HSE06 hybrid DFT run on monoclinic HfO2, complex of magnesium on the hafnium site and an interstitial copper atom, charge 0, spin 1/2, about C1 symmetry, nucleus: Cu with 4 O at 1.90 to 1.95 Å, 1 Mg at 2.46 Å and 1 Hf at 2.65 Å, part of the defect and with the most spin (remark: transition-metal guests' couplings missed their lab check; much of the isotropic part may be the PAW potential's error; the orbital term is left out, and may be large) finished: ⁶³Cu isotropic hyperfine constant = -350 MHz
HSE06 hybrid DFT run on α-Al2O3 (R-3c), Mg on Al's site next to interstitial Cu, charge -1, spin 1/2, about C3 symmetry, nucleus: Cu with 2 Al at 2.12 to 2.35 Å and 6 O at 2.14 to 2.18 Å, part of the defect, 2.12 Å from the atom with the most spin (remark: transition-metal guests' couplings missed their lab check; this charge is never the stable one) finished: ⁶³Cu isotropic hyperfine constant = 2248 MHz, axial hyperfine parameter b of copper-63 (A∥ = a_iso + 2b) = 79.4 MHz